Calculations on Sn5Cu10Te13I2 in Cm (middle pair) with DFT-LDA (remark: doubtful: the average over energy may be far from the value at the Fermi level itself, and can even change the other way) yield a mean density of states in a window of roughly ±0.4 eV centred on E_F of 0.232 states/eV per atom.